DFT results

Within HSE06+D3(BJ), the β-LiAsSe2(010) surface (8.1 Å film) is found to have a CBM depth below vacuum of 4.43 eV.

A two-dimensional crystal of magnesium tetrahydroaluminate (P-3m1) (2 layers) was studied in PBE+D3(BJ), where its CBM depth below vacuum equals 3.18 eV.

The (100) surface of SnSiO4 (Pmn21) (6.0 Å film) was studied in PBE+D3(BJ) (remark: doubtful: the cells may differ in a second way, such as a distortion that only some of them made, so their differences needn't come from the stated change), where its CBM depth below vacuum equals 6.25 eV.

the ordered Hg0.4Zn0.6S0.8Se0.2(010) surface (Imm2) (7.9 Å film) was studied in GGA-PBEsol, where its CBM depth below vacuum equals 4.37 eV.

The (11-20) surface of CdZnS2 (P3m1) (7.9 Å film) was studied in GGA-PBEsol, where its CBM depth below vacuum equals 3.98 eV.

The (010) surface of thenardite (Na2SO4) (Fddd) (7.3 Å film) was studied in GGA-PBEsol, where its CBM depth below vacuum equals 2.03 eV.

Within PBE+U, the magnesium metavanadate(110) surface (C2/m) (6.4 Å film) is found to have a CBM depth below vacuum of 4.41 eV.

the ordered Mg0.5Zn0.5O(11-20) surface (P3m1) (9.9 Å film) was studied in GGA-PBE, where its CBM depth below vacuum equals 3.73 eV.

Within LDA, the (110) surface of InN (F-43m) (7.1 Å film) is found to have a CBM depth below vacuum of 5.05 eV. Experiment gives InN (P63mc) an electron affinity of 5.8 eV (approximate).

Within r²SCAN+D3(BJ), the WZ aluminium arsenide(10-10) surface (10.5 Å film) is found to have a CBM depth below vacuum of 3.71 eV. Experiment gives AlAs (F-43m) an electron affinity of 3.5 eV (approximate value).

Within RPBE, the (100) surface of SnP (I4mm) (7.6 Å film) is found to have a CBM depth below vacuum of 4.45 eV.

Within HSE06@PBE, the (100) surface of AlTaO4 (C2/m) (17.4 Å film) is found to have a CBM depth below vacuum of 3.17 eV.

the ferroelectric orthorhombic hafnium dioxide(100) surface (7.8 Å film) was studied in optB86b-vdW, where its CBM depth below vacuum equals 3.33 eV. As measured, HfO2 (phase not stated) has an electron affinity of 2.5 eV.

A two-dimensional crystal of bismuth telluride chloride (P63mc) (2 layers) was studied in r²SCAN+D3(BJ) (remark: doubtful), where its CBM depth below vacuum equals 5.76 eV.

A two-dimensional crystal of ordered SbCl1.5I1.5 (P31m) (1 layer) was studied in revPBE+D3(BJ) (remark: doubtful), where its CBM depth below vacuum equals 4.11 eV.

the zinc metasilicate(001) surface (C2/m) (16.6 Å film) was studied in WC, where its CBM depth below vacuum equals 4.83 eV.

Within LDA, the neutral Se_S defect (site 1 of 3) in a sheet of HfSSe (27-atom cell) is found to have a CBM depth below vacuum of 5.31 eV.

Within rSCAN, a two-dimensional crystal of platinum(IV) sulfide (P-3m1) (4 layers) is found to have a CBM depth below vacuum of 5.08 eV.

A sheet of In2GaSe3 (P1) (1 layer) was studied in r²SCAN, where its CBM depth below vacuum equals 4.01 eV.

A two-dimensional crystal of ordered GeS0.5Se0.5 (Pmc21) (2 layers) was studied in r²SCAN (remark: doubtful), where its CBM depth below vacuum equals 3.36 eV.

the AlAsN2O(010) surface (Cc) (11.6 Å film) was studied in GGA-PBEsol, where its CBM depth below vacuum equals 4.21 eV.

Within GGA-PBEsol, the (100) surface of ZrTiO4 (Pmn21) (3.9 Å film) is found to have a CBM depth below vacuum of 3.37 eV.

A sheet of 1T-HfSe2 (P-3m1) (1 layer) was studied in LDA, where its CBM depth below vacuum equals 5.25 eV.

A sheet of SiSSe (P3m1) (2 layers) was studied in optB86b-vdW (remark: doubtful), where its CBM depth below vacuum equals 5.11 eV.

The (11-20) surface of Al2PAs (R3m) (9.9 Å film) was studied in r²SCAN, where its CBM depth below vacuum equals 4.56 eV.

A two-dimensional crystal of ordered MoS0.5SeTe0.5 (P21/m) (2 layers) was studied in GGA-PBE, where its CBM depth below vacuum equals 3.97 eV.

A two-dimensional crystal of FePSe3 (R-3) (1 layer) was studied in LDA (remark: doubtful), where its CBM depth below vacuum equals 4.83 eV.

Within GGA-PBEsol, the ordered In0.8Ga0.2Sb(100) surface (Imm2) (6.8 Å film) is found to have a CBM depth below vacuum of 4.51 eV.

Within HSE06@PBE, the Ga2AlPAs2(100) surface (I-4m2) (5.9 Å film) is found to have a CBM depth below vacuum of 4.76 eV.

Within HSE06, a slab model of the (010) surface of strontium dichloride (about 13 Å thick) is found to have a CBM depth below vacuum of 2.08 eV.

A two-dimensional crystal of HfSnS4 (C2/m) (2 layers) was studied in PBE+D3(BJ), where its CBM depth below vacuum equals 6.20 eV.

Within GGA-PBEsol, a two-dimensional crystal of germanium monoselenide is found to have a CBM depth below vacuum of 3.45 eV.